Simulation summary

Crystal & Case & Theory & Remark & Deformation energy of the surface [eV] & Deformation energy of the adsorbate [eV] & Interaction energy of the deformed adsorbate and surface [eV] & Nonlocal dispersion term of the adsorption energy [eV] & Zero-point energy change on adsorption [eV] & Highest harmonic wavenumber of the adsorbate [cm-1] \\
\hline
BH₃/RuAl(110), clean surface & molecular adsorbate, areal density 1.00 nm⁻² & r2SCAN+rVV10 & partly dissociated, with a bond stretched by over 18% & 0.10 & 2.13 & -5.14 & -0.18 & 0.00 & 2527 \\